HSE06 on r2SCAN geometries gives InAs in F$\bar{4}$3m (uniaxial tension along [100] superimposed on a constant hydrostatic pressure of 4 GPa, other stress components relaxed, stress and strain relative to the hydrostatic state) (remark: not checked against measurements; in r2SCAN an instability sets in before the peak) an estimated ideal tensile strength σ$_{ideal}$ at the r2SCAN peak-stress strain of 18.2 GPa.

RPBE predicts that NbSi$_{2}$ in P6$_{2}$22 (C40 crystal, stretched in the [0001] direction, cell otherwise free to relax) (remark: the same calculation in r2SCAN missed its lab check; in r2SCAN an instability sets in before the peak) has an ideal strength in tension (first peak of the true stress vs. strain curve) of 33.3 GPa.

RPBE predicts that CrSi$_{2}$ in P6$_{2}$22 (C40 crystal, stretched in the [10$\bar{1}$0] direction, cell otherwise free to relax) (remark: the same calculation in r2SCAN missed its lab check) has an ideal strength in tension (first peak of the true stress vs. strain curve) of 22.8 GPa.

DFT (r2SCAN) gives fcc Ir, Σ3 (112)[1$\bar{1}$0] symmetric tilt GB (32-site bicrystal supercell, smallest width 2.7 Å, 13 Å between boundaries, stretched along the boundary normal at 0 K with lateral dimensions fixed, 450 eV energy cutoff) (remark: not checked against measurements; usually a few % past an instability) an ideal tensile strength (maximum normal stress) of 36.5 GPa.